Calculated properties

We ran r2SCAN+rVV10 on a film of TmAu(110) on bcc W(110) and found that its ideal work of separation (W_sep) is 3.43 J/m2, its d_min (film–substrate) is 2.85 Å and its ΔΦ (TmAu relative to W) is -1.51 eV.
We ran r2SCAN+rVV10 on Cmcm Sr3Sn2O7(001) on I-42d CuInSe2(103) and found that its ideal work of separation (W_sep) is 1.35 J/m2, its d_min (film–substrate) is 2.06 Å and its interface dipole is -0.871 eV.
When a film of CaB2O4(101) on ZrCoBi(100) is calculated with r2SCAN+rVV10, the ideal work of separation (W_sep) is 0.829 J/m2, the d_min (film–substrate) is 1.95 Å and the interface dipole is -0.389 eV.
We ran r2SCAN+rVV10 on a film of BaHfN2(001) on Pb2ZrTiO6(110) [perovskite (100)] and found that its ideal work of separation (W_sep) is 3.00 J/m2, its d_min (film–substrate) is 2.04 Å and its interface dipole is -2.69 eV.
When Fm-3m KI(100) on Pbca HfO2(001) is calculated with r2SCAN+rVV10, the ideal work of separation (W_sep) is 0.483 J/m2, the d_min (film–substrate) is 2.67 Å and the interface dipole is -1.34 eV.
When a film of TiSe2(0001) on SnS(100) is calculated with r2SCAN+rVV10 (remark: this method failed a lab check: work of separation), the ideal work of separation (W_sep) is 0.394 J/m2.
When a film of Na(111) on Ti6O(0001) is calculated with r2SCAN+rVV10, the ideal work of separation (W_sep) is 1.30 J/m2, the d_min (film–substrate) is 3.03 Å and the ΔΦ (Na relative to Ti6O) is -2.00 eV.
When a film of ZnGeAs2(101) on TiO2(110) [P42/mnm] is calculated with r2SCAN+rVV10, the ideal work of separation (W_sep) is 0.427 J/m2, the d_min (film–substrate) is 2.07 Å and the interface dipole is -0.159 eV.
We ran r2SCAN+rVV10 on a film of Cr2AlC(0001) on hexagonal CdSe(10-10) (remark: this method failed a lab check: work of separation) and found that its ideal work of separation (W_sep) is 1.95 J/m2.
We ran r2SCAN+rVV10 on a film of hexagonal CdSe(0001)A on Sb2Te3(0001) and found that its ideal work of separation (W_sep) is 0.357 J/m2, its d_min (film–substrate) is 3.20 Å and its interface dipole is 0.450 eV.
When a film of AlGaAs2(100) [zincblende (110)] on CrN(100) is calculated with r2SCAN+rVV10, the ideal work of separation (W_sep) is 1.05 J/m2, the d_min (film–substrate) is 1.95 Å and the interface dipole is 1.11 eV.
We ran r2SCAN+rVV10 on a film of Ag2BaS2(0001) on InP(111)B and found that its ideal work of separation (W_sep) is 1.47 J/m2, its d_min (film–substrate) is 2.45 Å and its interface dipole is -0.727 eV.